DFT results

Task: estimate the DFT-PBEsol result for a (110)-oriented surface of MnFe (P4/mmm) (d<sub>slab</sub> = 6.9 Å) (remark: doubtful).
Answer: surface energy 3.82 J/m²

Q: What does DFT-PBEsol give for an Al<sub>In</sub> (q = 0) center in InAl<sub>5</sub>N<sub>6</sub> (P3m1) (calculated in a cell of 48 atoms)?
A: The mean outward shift of the defect site's first shell of neighbours is -0.189 Å and the largest shift of a host atom is 0.246 Å.

Q: What does vdW-DF-C09 give for a (001)-oriented surface of RuCo<sub>4</sub> (C2/m) (d<sub>slab</sub> = 10.5 Å)?
A: The magnetic moment is 1.09 μB per atom.

Q: What does PBE+D3(BJ) give for W3MoSe4Te3S (Pm) (remark: doubtful)?
A: The electron effective mass is 0.46 electron masses.

Q: What does WC give for a (100)-oriented surface of Cd<sub>2</sub>ZnS<sub>2</sub>Se (Imm2) (d<sub>slab</sub> = 4.1 Å) (remark: doubtful: it includes the strain energy of another functional's geometry)?
A: The surface energy is 0.39 J/m².

Q: What does DFT-PBE give for r-TiAl<sub>2</sub>?
A: The density of states within about 0.4 eV of the Fermi level is 0.464 states/eV per atom.

Task: estimate the DFT (r2SCAN) result for a (001)-oriented surface of wolframite-type nickel tungstate (d<sub>slab</sub> = 4.9 Å).
Answer: electron affinity 5.33 eV

Q: What does PET-OMat-S (machine-learned potential) give for an Al<sub>Si</sub> center (site 5 of 5) in PbGeSi<sub>14</sub> (P-42m) (substituted fraction x = 1/28)?
A: The substitution energy is 0.34 eV.

Task: estimate the DFT (LDA) result for Pb substituting for Ge in MoGeSi (I4mm) (1 in 9) (remark: doubtful: it includes the strain energy of another functional's geometry).
Answer: substitution energy 2.52 eV

Task: estimate the DFT-PBEsol result for a (0001)-oriented surface of phenacite-type germanium nitride (d<sub>slab</sub> = 4.7 Å).
Answer: theoretical smallest direct gap 0.346 eV

Q: What does DFT-PBEsol give for a (110)-oriented surface of zinc-blende gallium nitride (F-43m) (d<sub>slab</sub> = 6.4 Å)?
A: The surface energy is 1.92 J/m².

Q: What does DFT (r2SCAN) give for Ta5VC6 (C2/m)?
A: The density of states within about 0.4 eV of the Fermi level is 0.323 states/eV per atom.

Task: estimate the MACE-MPA-0 (machine-learned potential) result for a Ti<sub>Nb</sub> center in diniobium carbide (P-3m1) (substituted fraction x = 1/18).
Answer: substitution energy -0.31 eV

Task: estimate the MACE-MPA-0 (machine-learned potential) result for a neutral Se-on-Sb antisite in AsSbSe3 (Pnma) (40-atom cell, from the pure elements) (remark: doubtful: it includes the strain energy of another functional's geometry).
Answer: formation energy 1.41 eV

Q: What does DFT-PBE give for Pd3PtGeSi3 (Pm)?
A: The density is 8.973 g/cm³, the mean distance to the nearest neighbour is 2.464 Å, the lattice constant a is 5.666 Å, the lattice constant b is 3.555 Å, the lattice constant c is 6.168 Å and the β of the conventional cell is 90.09 °.

Task: estimate the DFT-PBE result for a (111)-oriented surface of L12 ZrIr<sub>3</sub> (Pm-3m) (d<sub>slab</sub> = 13.8 Å).
Answer: density of states within about 0.2 eV of the Fermi level 0.962 states/eV per atom

Q: What does PW91 give for the (100) surface of θ-Al2O3 (C2/m) (5.8 Å film)?
A: The surface energy is 0.82 J/m².
When Al2O3 (phase not stated) is measured, the mean surface energy is 0.905 J/m² (face).

Task: estimate the DFT-PBEsol result for a (100)-oriented surface of CoNi<sub>6</sub> (C2/m) (d<sub>slab</sub> = 14.9 Å).
Answer: work function 4.81 eV

Q: What does DFT-PBE give for a (110)-oriented surface of L10 CoPt (P4/mmm) (d<sub>slab</sub> = 7.6 Å)?
A: The magnetic moment is 1.20 μB per atom.

Task: estimate the r2SCAN+rVV10 result for a 2D slab of ordered In<sub>0.5</sub>Ga<sub>0.5</sub>Se (remark: doubtful).
Answer: ionization energy 5.53 eV

Q: What does DFT (LDA) give for CrVO<sub>3</sub> (R3c) (remark: not the ground state)?
A: The magnetic moment is 1.00 μB per atom.

Task: estimate the PET-OMat-S (machine-learned potential) result for the (001) surface of PdNiSi2 (P21/m) (5.9 Å film).
Answer: surface energy 1.39 J/m²

Q: What does PBE+D3(BJ) give for Hf<sub>3</sub>S<sub>4</sub>Se<sub>2</sub> (C2/m) (remark: without LO-TO splitting)?
A: The highest zone-center phonon is 313 cm⁻¹.

Task: estimate the HSEsol result for zinc-blende aluminum phosphide (F-43m).
Answer: theoretical band gap 2.21 eV
When it is measured, the band gap is 2.43 eV (zinc blende, 298 K).